Computed values

crystal & symmetry & case & functional & remark & result \\
\hline
monoclinic Bi2WO4(TeO3)2 & C2/c, No. 15 & Co replacing Te, under the most favorable growth conditions for the defect & r²SCAN+rVV10 with HSE06 band edges & further charges may be stable & formation energy with Fermi level in mid gap 2.01 eV \\
half-Heusler MnRhSb & - & (100) facet, top layer half a layer of Rh, then MnSb & r²SCAN & - & work function 4.1 eV \\